DFT results

* Al3YN4 (Cm), Y-site Gd, an ordered alloy: DD-RSH-CAM (remark: this charge state isn't settled) distance between Gd and its nearest neighbor N in the +2 charge state 2.16 Å, off-center distance of the Gd dopant, charge state +2 0.34 Å, distance between Gd and its nearest neighbor N in the +1 charge state 2.13 Å, off-center distance of the Gd dopant, charge state +1 0.14 Å, distance between Gd and its nearest neighbor N in the 0 charge state 2.15 Å, off-center distance of the Gd dopant, charge state 0 0.01 Å